compound; space group; functional; result
orthorhombic NbMnCs2Se4; Fddd, #70; r2SCAN+rVV10; "avg. Bader vol. (Cs) 39.4 Å3; avg. Bader vol. (Mn) 14.8 Å3; avg. Bader vol. (Nb) 16.2 Å3; avg. Bader vol. (Se) 40.6 Å3"
cubic Al18W2Mg3; Fd-3m, #227; r2SCAN meta-GGA; "avg. Bader vol. (Mg) 7.3 Å3; avg. Bader vol. (W) 41.1 Å3; avg. Bader vol. (Al) 15.7 Å3"
PbCoHBP2O9; P-1; r2SCAN+U; "avg. Bader vol. (Pb) 21.5 Å3; avg. Bader vol. (Co) 9.3 Å3; avg. Bader vol. (H) 3.0 Å3; avg. Bader vol. (B) 1.1 Å3; avg. Bader vol. (P) 2.7 Å3; avg. Bader vol. (O) 14.4 Å3"
monoclinic ZnNi6Fe3; P2_1/m, #11; r2SCAN meta-GGA; "avg. Bader vol. (Fe) 10.5 Å3; avg. Bader vol. (Ni) 11.5 Å3; avg. Bader vol. (Zn) 11.0 Å3"
monoclinic C9H10N2OS; P2_1, #4; r2SCAN+rVV10; "avg. Bader vol. (C) 11.0 Å3; avg. Bader vol. (H) 6.0 Å3; avg. Bader vol. (O) 17.3 Å3; avg. Bader vol. (N) 18.9 Å3; avg. Bader vol. (S) 9.0 Å3"
monoclinic La6As2PS3; C2/m, #12; r2SCAN+rVV10; "avg. Bader vol. (La) 22.7 Å3; avg. Bader vol. (As) 33.8 Å3; avg. Bader vol. (P) 32.1 Å3; avg. Bader vol. (S) 29.6 Å3"
orthorhombic EuBaNaSi3O9; P2_12_12_1, #19; r2SCAN meta-GGA; "avg. Bader vol. (Na) 8.7 Å3; avg. Bader vol. (Ba) 24.2 Å3; avg. Bader vol. (Eu) 15.3 Å3; avg. Bader vol. (Si) 2.8 Å3; avg. Bader vol. (O) 16.3 Å3"
hexagonal Gd10Si8O3; P6/mmm, #191; r2SCAN meta-GGA; "avg. Bader vol. (Gd) 17.9 Å3; avg. Bader vol. (Si) 25.8 Å3; avg. Bader vol. (O) 13.2 Å3"
tetragonal PtRb2I4; I4/mmm, #139; r2SCAN+rVV10; "avg. Bader vol. (Rb) 29.2 Å3; avg. Bader vol. (Pt) 29.3 Å3; avg. Bader vol. (I) 49.2 Å3"
TaAu2Zn; P4/mmm; r2SCAN meta-GGA; "avg. Bader vol. (Ta) 14.5 Å3; avg. Bader vol. (Au) 19.8 Å3; avg. Bader vol. (Zn) 11.8 Å3"
Ca6MgZn2; Immm; r2SCAN meta-GGA; "avg. Bader vol. (Ca) 20.9 Å3; avg. Bader vol. (Mg) 67.1 Å3; avg. Bader vol. (Zn) 51.8 Å3"
C16H12Cl2F2N2; P21/c; r2SCAN+rVV10; "avg. Bader vol. (C) 9.4 Å3; avg. Bader vol. (H) 6.7 Å3; avg. Bader vol. (N) 15.4 Å3; avg. Bader vol. (Cl) 28.1 Å3; avg. Bader vol. (F) 15.7 Å3"